DFT results

r²SCAN run on K₂Ca₂OsO₆ (C2/m, No. 12) finished: nearest neighbours (Os–O) = 1.93 Å, nearest neighbours (Ca–O) = 2.30 Å, nearest neighbours (K–O) = 2.66 Å